DFT results

gaseous Nb(NH2)3⁻, quartet, anion of: triamidoniobium by ωB97X-D3(BJ) (remark: a ground state's spin is unsure) -> Nb-N distance (center to ligand) 2.084 Å, N-Nb-N angle 120 degrees
gaseous Nb(NtBu)(OH)3⁺, doublet, cation of: (tert-butylimido)trihydroxoniobium by ωB97X-D3(BJ) -> Nb-N distance 1.865 Å, shortest Nb-O distance (center to ligand) 1.833 Å, longest Nb-O distance (center to ligand) 1.846 Å, smallest N-Nb-O angle 107 degrees, largest N-Nb-O angle 110 degrees, smallest O-Nb-O angle 108 degrees
protonolysis reaction NbF₅ + (CH₃)₃CNH₂ → Nb((CH₃)₃CNH)F₄ + HF in the gas phase by ωB97X-D3(BJ) -> Nb-N distance (new bond in the first product) 1.92 Å, Nb-N Mayer bond order (new bond in the first product) 1.18, Hirshfeld charge on the Nb in the first product 1.05 e, H-F distance (new bond in the second product) 0.93 Å, H-F Mayer bond order (new bond in the second product) 0.97
gaseous Nb(NtBu)Cl⁺, doublet, cation of: (tert-butylimido)chloroniobium by ωB97X-D3(BJ) -> Nb-N distance 1.692 Å, Nb-Cl distance 2.234 Å, Cl-Nb-N angle 105 degrees
protonolysis reaction NbF₅ + HN(CH₃)₂ → Nb(N(CH₃)₂)F₄ + HF in the gas phase by ωB97X-D3(BJ) -> Nb-N distance (new bond in the first product) 1.90 Å, Nb-N Mayer bond order (new bond in the first product) 1.15, Hirshfeld charge on the Nb in the first product 1.03 e, H-F distance (new bond in the second product) 0.93 Å, H-F Mayer bond order (new bond in the second product) 0.97
gaseous Nb(NtBu)Cl3⁺, doublet, cation of: (tert-butylimido)trichloroniobium by ωB97X-D3(BJ) -> Nb-N distance 1.825 Å, shortest Nb-Cl distance (center to ligand) 2.214 Å, longest Nb-Cl distance (center to ligand) 2.225 Å, smallest Cl-Nb-Cl angle 109 degrees, largest Cl-Nb-Cl angle 115 degrees, smallest Cl-Nb-N angle 106 degrees
gaseous Nb(NtBu)F⁻, quartet, anion of: (tert-butylimido)fluoroniobium by ωB97X-D3(BJ) (remark: a ground state's spin is unsure) -> Nb-N distance 1.818 Å, Nb-F distance 2.007 Å, F-Nb-N angle 151 degrees
second intermediate in the aqueous cleavage of the Nb-N bond of NbO(OH)2-NHNbO(OH)2 (a cluster model of the oxidised surface of a nitride of Nb) by HF2⁻, 3 further explicit waters, etchant at 1 mol/L, a path on which the metal first binds the new group; at this point: with the bond whole and a new group other than water on the metal by B3LYP-D4/C-PCM -> Nb-N distance (bond to the leaving group) 2.244 Å
gaseous Nb(NMe2)3⁺, doublet, cation of: tris(dimethylamido)niobium by ωB97X-D3(BJ) -> Nb-N distance (center to ligand) 1.917 Å, N-Nb-N angle 119 degrees
reaction NbBr₅(g) + SiH₃N(CH₃)₂(g) → Nb(N(CH₃)₂)Br₄(g) + SiH₃Br(g) (ligand exchange) by ωB97X-D3(BJ) -> Nb-N distance (new bond in the first product) 1.88 Å, Nb-N Mayer bond order (new bond in the first product) 1.31, Hirshfeld charge on the Nb in the first product 0.67 e, Si-Br distance (new bond in the second product) 2.21 Å, Si-Br Mayer bond order (new bond in the second product) 1.13, Hirshfeld charge on the Si in the second product 0.31 e
product complex of the gas-phase silylation Nb(N(CH3)2)5 + SiH4 → Nb(N(CH3)2)4(SiH3) + HN(CH3)2, spin singlet by ωB97X-D3(BJ) -> Nb-N distance (bond that the reaction breaks) 2.50 Å, Nb-N Mayer bond order (bond that the reaction breaks) 0.31, H-Si distance (bond that the reaction breaks) 4.13 Å, H-Si Mayer bond order (bond that the reaction breaks) 0.00, Nb-Si distance (bond that the reaction forms) 2.68 Å, Nb-Si Mayer bond order (bond that the reaction forms) 0.89
gas-phase ligand exchange Nb((CH3)3CN)(N(CH3)2)3 + Al(CH3)3 → Nb((CH3)3CN)(N(CH3)2)2(CH3) + Al(N(CH3)2)(CH3)2 by ωB97X-D3(BJ) -> Nb-N distance (reacting bond in the first reactant) 2.00 Å, Nb-N Mayer bond order (reacting bond in the first reactant) 0.85, Hirshfeld charge on the Nb in the first reactant 0.78 e, Al-C distance (reacting bond in the second reactant) 1.96 Å, Al-C Mayer bond order (reacting bond in the second reactant) 1.05, Hirshfeld charge on the Al in the second reactant 0.59 e
transition state of the gas-phase silylation Nb(N(CH3)2)5 + SiH4 → Nb(N(CH3)2)4(SiH3) + HN(CH3)2, singlet pathway by ωB97X-D3(BJ) -> Nb-N distance (breaking bond) 2.21 Å, Nb-N Mayer bond order (breaking bond) 0.39, H-Si distance (breaking bond) 1.80 Å, H-Si Mayer bond order (breaking bond) 0.50, Nb-Si distance (forming bond) 3.05 Å, Nb-Si Mayer bond order (forming bond) 0.42
product complex of the gas-phase protolysis Nb((CH3)3CN)(N(CH3)2)3 + HCOOH → Nb((CH3)3CN)(N(CH3)2)2(HCOO) + HN(CH3)2, spin singlet by ωB97X-D3(BJ) -> Nb-N distance (bond that the reaction breaks) 2.42 Å, Nb-N Mayer bond order (bond that the reaction breaks) 0.32, H-O distance (bond that the reaction breaks) 2.44 Å, H-O Mayer bond order (bond that the reaction breaks) 0.00, Nb-O distance (bond that the reaction forms) 2.27 Å, Nb-O Mayer bond order (bond that the reaction forms) 0.78
gaseous Nb(NtBu)(OtBu)3 by PBE0-D3(BJ) -> Nb-N distance (centre to ligand) 1.759 Å, Nb-O distance (centre to ligand) 1.895 Å, intrinsic atomic orbital charge on the central Nb 1.57 e, Bader charge on the central Nb 2.61 e
intermediate in the aqueous cleavage of the Nb-N bond of NbO(OH)2-NHNbO(OH)2 (a cluster model of the oxidised surface of a nitride of Nb) by HF, 3 further explicit waters, etchant at 1 mol/L, a path on which the metal first binds the new group; at this point: with the bond whole and a new group other than water on the metal by B3LYP-D4/C-PCM -> Nb-N distance (bond to the leaving group) 2.285 Å, Nb-F distance (new bond) 1.974 Å, angle between the new bond and the bond to the leaving group 80 degrees
gaseous Nb(NtBu)H2, name: (tert-butylimido)dihydridoniobium by ωB97X-D3(BJ) -> Nb-N distance 1.720 Å, Nb-H distance (center to ligand) 1.795 Å, H-Nb-H angle 118 degrees, H-Nb-N angle 103 degrees
gaseous Nb(NH2)4⁺, singlet, cation of: tetraamidoniobium by ωB97X-D3(BJ) -> Nb-N distance (center to ligand) 1.925 Å, smallest N-Nb-N angle 109 degrees, largest N-Nb-N angle 110 degrees